DFT results

KLuGe2O6 (C2/c), (100) surface by r2SCAN+rVV10 -> γ$_{surf}$ 1.14 J/m²
intermetallic Co$_2$Sn$_{13}$ (P$\bar{1}$) by r2SCAN+rVV10 -> shear modulus of elasticity 25 GPa, Young's modulus of elasticity 65 GPa